a free-standing Hf0.5Zr0.5O2 slab (parent phase: monoclinic P21/c, orientation: (-111), cation layers: 5) (Hf and Zr in alternate planes, with 4 × (O replaced by NH) on each face per 44 Å² cell) was studied in r2SCAN+rVV10 (remark: not checked against measurements; sensitive to the arrangement of H), where its absolute value of the vacuum-level discontinuity across the film equals 0.02 eV and its ionization energy shift with respect to the bare film (referenced to the bulk band edge, average of both faces) equals -2.24 eV.
the oxidative addition reaction IrCl3 + H2O → IrH(OH)Cl3 in the gas phase was studied in transition-state theory with Eckart tunneling on CCSD(T)//ωB97X-D3(BJ) (remark: the same calculation in ωB97M-V missed its lab check on rates; may be far slower at low pressure; the pair may be trapped as a complex; strong spin-orbit coupling is left out; its basis overbinds saddles with such heavy atoms, so the barrier is probably too low), where its log10 of the high-pressure-limit rate constant (cm³ molecule⁻¹ s⁻¹) at 100 °C equals -21.7, its log10 of the high-pressure-limit rate constant (cm³ molecule⁻¹ s⁻¹) at 200 °C equals -20.0, its log10 of the high-pressure-limit rate constant (cm³ molecule⁻¹ s⁻¹) at 300 °C equals -18.8 and its log10 of the high-pressure-limit rate constant (cm³ molecule⁻¹ s⁻¹) at 400 °C equals -17.9.
perovskite-type KTaO3 ((110) film at -2% biaxial strain, space group Amm2, pseudocubic axes a ≤ b, single domain at 0 K and fixed strain) was studied in PBEsol (remark: the same calculation in r2SCAN+rVV10 missed its lab check; functionals disagree on whether it's polar; seems to include a switch that may be irreversible; the cell is polar, so this may be a frozen ferroelectric's response; r2SCAN+rVV10 missed a lab check of how strain shifts anatase's soft mode; the soft mode is very sensitive to the pseudopotentials), where its out-of-plane induced polarization at 1 MV/cm (softer sense) equals 24.83 μC cm⁻² and its capacitive energy density at 1 MV/cm (E ⊥ film plane, softer bias direction) equals 4.91 J/cm³.
Within PBEsol, the C interstitial at a ⟨100⟩ edge dislocation in cubic Ta (elemental tantalum) [#229] (Burgers vector ⟨100⟩, line along ⟨011⟩, glide plane (011), one defect per 9.3 Å of line) is found to have a nearest-neighbor distance of C at the dislocation core of 2.18 angstrom, a Löwdin Q(C), core site of -0.70 e, a distance of the lowest-energy site from the dislocation core centre of 1.3 angstrom and a ΔV/V (Voronoi) of its most favorable site in the clean core of 12.6 %.
I migration by the interstitial mechanism in Ni2Al3 [P-3m1] (at rest I takes a site of Al and pushes that atom out) was studied in r²SCAN (remark: not checked against measurements; the lowest interstitial has a host atom off its site, which may take a high barrier to reach; in the undisturbed crystal it would dissolve less, bind to vacancies much more strongly and perhaps move faster; reaching this path from the most stable site may cost more), where its migration barrier for 3D diffusion without ZPE correction equals 1.55 eV and its migration energy for three-dimensional diffusion including zero-point energy equals 1.54 eV.
Within LDA, Mn substituting for Ti at the (113) twin boundary in C54 TiSi2 (2.79 solute atoms per nm², with a the shortest axis and c the longest) (remark: the functionals differ on the solute's moment) is found to have a manganese solute magnetic moment of 0.00 μ_B.
wurtzite GaN with Mg on 12.5% of the cation sites and Sn on 12.5% of the cation sites (stress-free, one quasi-random Ga36Mg6Sn6N48 cell) was studied in HSE06 (remark: this method missed its lab check), where its theoretical energy band gap (counting any defect levels) equals 2.11 eV.
iPrOH adsorbed on bare β-Si3N4(0001) (coverage 0.67 per nm², intact) was studied in r2SCAN+rVV10 (remark: the surface is metastable, as it has a lower form; at best metastable, as a reacted form is lower in r2SCAN+rVV10), where its d_min(H_ads-Si_surf) equals 1.90 angstrom, its shortest hydrogen bond donated by the adsorbate's O-H group, H···N distance equals 1.90 angstrom, its largest C-H bond length change, adsorbed minus free molecule equals 0.038 angstrom, its largest C-O bond length change, adsorbed minus free molecule equals -0.021 angstrom and its largest Δr(C–C) upon adsorption equals 0.020 angstrom.
Within rev-vdW-DF2, the reaction SiH3CH3* → SiH2CH3* + H* on Si-terminated MnP-type RhSi(011) (axes b < a < c) precovered with 4.4 PF3 per nm² (1.58 nm² cell) is found to have a d_TS(Si-H), breaking bond of 1.70 angstrom, a magnitude of the TS imaginary frequency with the slab atoms held fixed of 55 cm⁻¹, a net Bader charge on the adsorbate in the activated complex of 0.17 e and a ZPE(TS) − ZPE(reactant state) of -0.02 eV.
A defect pair of substitutional In on the Hf site and substitutional Nb on the Hf site in monoclinic hafnium(IV) oxide (in its lowest form at each charge) was studied in HSE06 (remark: not checked against measurements), where its relaxation volume (charge state +1, electron reservoir at the VBM) equals -0.1 Å3 and its relaxation volume for q = +1, E_F at the CBM equals 0.0 Å3.
Within PBEsol, the band of the Si-O stretch of O bonded to Hf and Si (mixed with the O-C stretch of CH3 bonded to O; one mode per cell) at the reacting site after the step O-H* + Hf(OMe)4 → O-Hf(OMe)3* + MeOH on Q³ α-cristobalite SiO2(101) surface (4.9 SiOH nm⁻²) (1.6 nm² cell) (remark: the product may have lower forms) is found to have an avg. bond length (stretching bonds) of 1.614 angstrom.
H2(ads) on (Al,Rh)-terminated RhAl(110) with H preadsorbed at 13.8 nm⁻² (1.01 nm² cell) was studied in RPBE//rev-vdW-DF2 (remark: the same calculation in rev-vdW-DF2 missed its lab check on clean surfaces; it may split as it lands; it binds differently on the clean surface), where its change in adsorption energy relative to the clean surface (positive = weaker binding) equals 0.31 eV.